First-principles data

r²SCAN run on ScIn5N6 (space group P-4m2, #115) finished: harmonic mean of the directional hole effective masses = 0.527 m0